Calculated properties

- monoclinic Ge2Se5 [#15], nonmagnetic calculation: r2SCAN+rVV10 density 4.12 g/cm3, cohesive energy per atom 3.29 eV per atom